r2SCAN meta-GGA predicts that ZrHoN2 in R-3m has a density of 9.09 g/cm³, an energy above competing phases of -7 meV/atom and a states at Fermi level of 0.23 per eV per atom.
r2SCAN+rVV10 predicts that NbNi3 in Pmmn has a density of 9.36 g/cm³, an energy above competing phases of -82 meV/atom, a cohesive energy of 5.66 eV/atom and a states at Fermi level of 0.62 per eV per atom.
r2SCAN+rVV10 predicts that MoBa12Na15As16 in Cm has a density of 4.47 g/cm³, an energy above competing phases of 46 meV/atom, a cohesive energy of 3.17 eV/atom and a states at Fermi level of 0.09 per eV per atom.
r2SCAN meta-GGA gives clinosafflorite (CoAs2) a density of 7.54 g/cm³, an energy above competing phases of -24 meV/atom and a cohesive energy of 3.77 eV/atom. Experiment gives CoAs2 (P21/c) a density of 7.479 g/cm³ (deformed marcasite, 299 K).